We ran DFT-r2SCAN on ScVB3 in Cmcm (remark: metallic, and in good metals electrons carry most of the heat) and found that its K/G is 1.09, its longitudinal wave speed cL is 10.6 km/s, its sound velocity vT (shear mode) is 6.82 km/s, its average sound velocity is 7.49 km/s, its Debye characteristic temperature is 1051 K and its κ_min is 3.0 W m-1 K-1.

We ran DFT-r2SCAN on In₃AgLa₄ in P4/mmm, no. 123 (remark: metallic, and in good metals electrons carry most of the heat) and found that its K/G is 2.31, its longitudinal wave speed cL is 3.38 km/s, its sound velocity vT (shear mode) is 1.77 km/s, its average sound velocity is 1.98 km/s, its Debye characteristic temperature is 190 K and its κ_min is 0.40 W m-1 K-1.